Simulation summary

RbSc4FeIrTe2 in P4/mmm | r2SCAN | largest atomic moment 2.01 μB | magnetisation 0.05 T | size of the spin polarisation at Fermi level 6 % | lead of parallel spins over the best other order 8 meV per magnetic atom
Rh2NbAl in Fm-3m | r2SCAN | largest atomic moment 0.39 μB | magnetisation 0.21 T | size of the spin polarisation at Fermi level 18 % | lead of parallel spins over the best other order 5 meV per magnetic atom
Al2La5CsN2 in P4/mmm, #123 | r2SCAN (remark: the magnetic order is undecided) | largest atomic moment 0.11 μB | magnetisation 0.02 T | size of the spin polarisation at Fermi level 4 %
Ti5SbSe3 in Cm, #8 | r2SCAN+D3 | largest atomic moment 0.56 μB | magnetisation 0.00 T | size of the spin polarisation at Fermi level 0.00 % | lead of parallel spins over the best other order -8 meV per magnetic atom
Al3MoZr2 in P6_3/mmc, #194 | r2SCAN | largest atomic moment 0.20 μB | magnetisation 0.09 T | size of the spin polarisation at Fermi level 6 % | lead of parallel spins over the best other order 14 meV per magnetic atom
RuTiBiO6 in P312, #149 | r2SCAN | largest atomic moment 1.54 μB | magnetisation 0.00 T | lead of parallel spins over the best other order -32 meV per magnetic atom
Mn3O8Te2 in C2/m, #12 | r2SCAN+U+rVV10 (remark: the magnetic order is undecided) | largest atomic moment 4.08 μB | magnetisation 0.19 T | lead of parallel spins over the best other order -13 meV per magnetic atom
RuNiSc2 in Fm-3m, #225 | r2SCAN (remark: the magnetic order is undecided) | largest atomic moment 0.29 μB | magnetisation 0.03 T | size of the spin polarisation at Fermi level 14 % | lead of parallel spins over the best other order 2 meV per magnetic atom